Simulation summary

* Cu3Au-type CrPt3, In substituting for Cr, 1/8 substitution: PBEsol (remark: doubtful) total spin magnetic moment of the cell 18.18 Bohr magnetons
* Hg3Zn5S5Se3 (space group P3m1), neutral Hg vacancy (site 3 of 3), cell size N_atoms = 48: PBEsol (remark: doubtful) total spin magnetic moment of the cell 0.222 Bohr magnetons, largest atomic spin magnetic moment 0.045 Bohr magnetons
* Cs2LiAlCl6 (space group Fm-3m), Si substituting for Al, 1 in 4: PBEsol total spin magnetic moment of the cell 1 Bohr magnetons, largest atomic spin magnetic moment 0.289 Bohr magnetons
* cadmium diarsenide (CdAs2) (space group I4_122), Mo substituting for Cd, 1/16 substitution: rev-vdW-DF2 (remark: doubtful: the moment doesn't fit the electron count, so bands are partly filled on this k-mesh) total spin magnetic moment of the cell 0.633 Bohr magnetons, largest atomic spin magnetic moment 0.588 Bohr magnetons
* orthorhombic magnesium silicon nitride (space group Pna2_1), Sb substituting for Mg, 12.5% Sb substitution: PBEsol total spin magnetic moment of the cell 1 Bohr magnetons, largest atomic spin magnetic moment 0.193 Bohr magnetons
* Sr3VN3 (space group Cmcm), neutral Sr vacancy (site 2 of 2), cell size N_atoms = 28: LDA total spin magnetic moment of the cell 2 Bohr magnetons, largest atomic spin magnetic moment 0.500 Bohr magnetons
* FeSb2Se4 (space group P-1), P substituting for Se (site 2 of 4), 1 in 16: HSE06 (remark: not the ground state) total spin magnetic moment of the cell 7.123 Bohr magnetons, largest atomic spin magnetic moment 3.366 Bohr magnetons
* Li2CrO2F (space group P-3m1), Hg substituting for Li, 1 in 8: LDA+U (remark: not the ground state) total spin magnetic moment of the cell 12.96 Bohr magnetons, largest atomic spin magnetic moment 2.980 Bohr magnetons